Calculated properties

Q: What does HSE06 on r2SCAN geometries give for a Zn atom (bonded to 4 O; 3.82 Å from the defect) at interstitial H (charge -1; as a hydroxyl; nearest metals Zn at 2.6 Å, Zn at 2.7 Å, In at 2.7 Å, In at 2.9 Å and Zn at 3.4 Å) in amorphous InGaZnO₄ (a-InGaZnO₄) (remark: such values missed their lab check; a learned potential made the glass; it may ionize in a larger cell; metals trap two of the electrons, and in HSE06 such forms are almost never as stable as charge +1)?
A: The electric quadrupole interaction constant C_Q(⁶⁷Zn) is 19.3 MHz.